[PBEsol] Zr₃Si₅C₈ in P4̄, #81, P incorporated on the Si sublattice (P_Si) (site 4 of 4), 1 out of 10: theoretical electronic gap between occupied and empty levels = 0.000 eV
[PBE] GaAlO₃ in R3c, #161, (112̄0) surface plane, d_slab = 7.3 Å (remark: doubtful: it includes the strain energy of another functional's geometry): E_surf = 1.55 J/m2
[PBE] TiBi₂AlO₆ in R3̄, #148, (112̄0) surface plane, d_slab = 8.3 Å: density of states N(E) averaged over approximately EF ± 0.2 eV = 0.158 states/eV per atom
[LDA] KLiHfN2 in Pmm2, neutral Hf vacancy, 30-atom cell, from the pure elements (remark: doubtful: it includes the strain energy of another functional's geometry): ΔEf = 10.85 eV
[r2SCAN+D3(BJ)] GaTe in R3m, #160, 2D sheet, 2L (remark: doubtful: it includes the strain energy of another functional's geometry): energy of cleavage = 0.24 J/m2
[optB88-vdW] 1T-TaSe2 in P-3m1: theoretical E_gap = 0.00 eV; vs experiment: TaSe2 (phase not stated): band gap = 0 eV (a metal, no gap)
[PBEsol] SnSi₂CGe₂ in P3m1, #156: cell length a = 3.798 Å, cell length c = 9.349 Å, density = 4.723 g/cm³, average nearest-neighbor distance = 2.193 Å, minimum distance between any two atoms = 1.896 Å
[r²SCAN] B1 MgTe, (001) surface plane, d_slab = 14.9 Å: average nearest-neighbor distance = 2.910 Å, slab thickness between the outermost nuclei = 12.14 Å, minimum distance between any two atoms = 2.819 Å
[PBEsol] Hf3TiC4 in P4/mmm, (110) surface, 11.4 Å film: density of states N(E) averaged over approximately EF ± 0.2 eV = 0.162 states/eV per atom
[PBEsol] PtHgSn in F4̄3m, #216: theoretical E_gap = 0.00 eV
[PBEsol] Ca₂N in R3̄m, #166, C incorporated on the N sublattice (C_N), x_C = 8.33%: density of states N(E) averaged over approximately EF ± 0.4 eV = 0.344 states/eV per atom
[PBE] Hf2GeSiO8 in C2: cell length a = 6.828 Å, lattice constant b = 10.59 Å, cell length c = 4.828 Å